Simulation summary

## OH* on Rh(111)
r²SCAN+rVV10//rev-vdW-DF2 results
remark: the same calculation in rev-vdW-DF2 missed its lab check; the slab's lower magnetic state isn't used
reaction energy of formation from gaseous H$_{2}$O and gaseous H$_{2}$: -0.18 eV

## V_O near the m-HfO$_{2}$(001)/a-SiO$_{2}$ interface, 0.2 Å into the monoclinic HfO2 from interface 1, at a site bonded to 2 Hf + 1 Si, Fermi level at the VBM of monoclinic HfO2, against O2 molecules
r2SCAN results
remark: one site in one model; a lower electronic state wasn't relaxed; not checked against measurements
ΔE$_{f}$, charge state -2: 15.05 eV

## Cl interstitial in amorphous In-Ga-Zn-O (In:Ga:Zn = 1:4:1), where at net charge -1 it sits as a chloride ion forming a 2.40 Å Cl–Ga bond plus 2.63 Å and 2.91 Å Cl–In bonds, electron chemical potential at the CBM, referred to (1/2)Cl$_{2}$
HSE06 results
remark: a learned potential made the glass; not checked against measurements; one site in one model
ΔE$_{f}$ (charge -1): -0.84 eV

## Si-terminated HfSi(210) (lattice constants b < c < a) with adsorbed CNH
rev-vdW-DF2 results
remark: this method missed its lab check
formation energy relative to CH$_{4}$(g), NH$_{3}$(g) and H$_{2}$(g): 1.57 eV

## N-for-O substitution in amorphous In-Zn oxide with 1 In to every 2 Zn, at an O site with original Zn–O bonds of 1.95 and 2.03 Å and In–O bonds of 2.12 and 2.51 Å, E$_{F}$ at the CBM, referenced to ½N$_{2}$ and ½O$_{2}$
r2SCAN results
remark: a learned potential made the glass; not checked against measurements, and a related check on crystals missed; one site in one model
ΔE$_{f}$ (charge -1): 4.44 eV

## F interstitial in amorphous Ga-Zn-O (Ga:Zn = 1:1), fluoride bridging three Zn atoms when the charge is -1, Zn–F bonds 1.95 Å, 1.97 Å and 2.43 Å long, E$_{F}$ at the conduction band bottom, F chemical potential taken from ½F$_{2}$
HSE06 results
remark: a learned potential made the glass; not checked against measurements; one site in one model
ΔE$_{f}$ (charge -1): -3.74 eV

## adsorbed AlH(CH$_{3}$)$_{2}$Cl on the Al-terminated γ-TiAl(110) surface
RPBE//rev-vdW-DF2 results
remark: the same calculation in rev-vdW-DF2 missed its lab check; a bond is so stretched that an adsorbate may be little more than its pieces; some starts fell apart, so it may be short-lived
E$_{form}$ using solid Al and CH$_{4}$, HCl and H$_{2}$ gases as references: -0.11 eV

## Zn(acac) adsorbed on Ru(0001), acac: acetylacetonate
rev-vdW-DF2 results
remark: this method missed its lab check
E$_{form}$ using solid Zn and CH$_{4}$, H$_{2}$O and H$_{2}$ gases as references: 3.33 eV

## substitutional F at the O site in a-InGaZnO with In:Ga:Zn = 4:1:1, parent site O, CN = 4: Zn 1.96 Å, In 2.09 Å, In 2.14 Å, In 2.20 Å, Fermi level: CBM, references: ½F$_{2}$, ½O$_{2}$
HSE06 results
remark: a learned potential made the glass; not checked against measurements; one site in one model; in a larger cell the conduction band may take its electrons
ΔE$_{f}$ (charge -1): 1.61 eV

## CHOH adsorbed on Si-terminated PtSi(011) (axes b < a < c)
r²SCAN+rVV10//rev-vdW-DF2 results
remark: the same calculation in rev-vdW-DF2 missed its lab check
formation energy relative to CH$_{4}$(g), H$_{2}$O(g) and H$_{2}$(g): 1.60 eV

## Al(N(CH3)2)Cl adsorbed on Al/Co-terminated CoAl(110)
RPBE//rev-vdW-DF2 results
remark: the same calculation in rev-vdW-DF2 missed its lab check
E$_{form}$ (ref. Al(s), CH$_{4}$(g), NH$_{3}$(g), HCl(g), H$_{2}$(g)): -0.16 eV

## adsorbed IrH(PF$_{3}$)$_{3}$ on Ir(111) with preadsorbed CO at 5.6 per nm², in-plane cell area 1.61 nm²
optB88-vdW//rev-vdW-DF2 results
remark: the same calculation in rev-vdW-DF2 missed its lab check on clean surfaces
E$_{form}$ using solid Ir and HF, PH$_{3}$ and H$_{2}$ gases as references: -8.17 eV
ΔE$_{ads}$ relative to the clean surface (positive = weaker adsorption): 0.54 eV